Computed values

According to DFT-HSE06, MnS2 (C2/m) has a calculated least direct gap of 1.13 eV.